Ag in solid solution in IrO2 (space group P4_2/mnm, no. 136) (Δμ_i ≤ 0 and vacancy E_f ≥ 0 as the only bounds on the rich limits, no limits from other compounds) was studied in RPBE on r²SCAN geometries (remark: not checked against measurements; this route is in doubt), where its Ir-rich equilibrium activation enthalpy of interstitial diffusion, with its most stable site as the zero of energy equals 3.35 eV and its O-rich equilibrium activation enthalpy of interstitial diffusion, with its most stable site as the zero of energy equals 5.18 eV. Within optB86b-vdW on r²SCAN geometries, Pd in solid solution in Zr (space group P6_3/mmc, no. 194) (remark: the same calculation in r2SCAN missed its lab check) is found to have an equilibrium interstitial diffusion activation energy Q, measured from its lowest-energy site of 1.67 eV. Within optB86b-vdW on r²SCAN geometries, Li in solid solution in TiSi2 (space group Cmcm, no. 63) (Δμ_i ≤ 0 and vacancy E_f ≥ 0 as the only bounds on the rich limits, no limits from other compounds) (remark: not checked against measurements) is found to have a Ti-rich equilibrium activation enthalpy of interstitial diffusion, with its most stable site as the zero of energy of 4.79 eV and a Si-rich equilibrium activation enthalpy of interstitial diffusion, with its most stable site as the zero of energy of 3.94 eV. Within RPBE on r²SCAN geometries, Os in solid solution in Ni2Si (space group Pnma, no. 62) (Δμ_i ≤ 0 and vacancy E_f ≥ 0 as the only bounds on the rich limits, no limits from other compounds) (remark: not checked against measurements) is found to have a Ni-rich equilibrium activation enthalpy of interstitial diffusion, with its most stable site as the zero of energy of 4.45 eV and a Si-rich equilibrium activation enthalpy of interstitial diffusion, with its most stable site as the zero of energy of 5.22 eV. V in solid solution in NbC (space group Fm-3m, no. 225) (Δμ_i ≤ 0 and vacancy E_f ≥ 0 as the only bounds on the rich limits, no limits from other compounds) was studied in r²SCAN (remark: not checked against measurements; this route is in doubt), where its Nb-rich equilibrium activation enthalpy of interstitial diffusion, with its most stable site as the zero of energy equals 8.03 eV and its C-rich equilibrium activation enthalpy of interstitial diffusion, with its most stable site as the zero of energy equals 8.09 eV. Within PBEsol on r²SCAN geometries, Cr in solid solution in WN (space group Pm-3m, no. 221) (Δμ_i ≤ 0 and vacancy E_f ≥ 0 as the only bounds on the rich limits, no limits from other compounds) (remark: not checked against measurements) is found to have a W-rich equilibrium activation enthalpy of interstitial diffusion, with its most stable site as the zero of energy of 5.91 eV and a N-rich equilibrium activation enthalpy of interstitial diffusion, with its most stable site as the zero of energy of 5.92 eV. Within optB86b-vdW on r²SCAN geometries, dissolved Mn in ZrSi2 (space group Cmcm) (rich limits set by the pure elements or spontaneous vacancies, ignoring other compounds) (remark: not checked against measurements) is found to have a Zr-rich equilibrium activation enthalpy of interstitial diffusion, with its most stable site as the zero of energy of 3.95 eV and a Si-rich equilibrium activation enthalpy of interstitial diffusion, with its most stable site as the zero of energy of 3.95 eV. Within PBEsol on r²SCAN geometries, Mn in solid solution in Ta (space group P4_2/mnm, no. 136) (remark: the same calculation in r2SCAN missed its lab check) is found to have an equilibrium interstitial diffusion activation energy Q, measured from its lowest-energy site of 3.01 eV.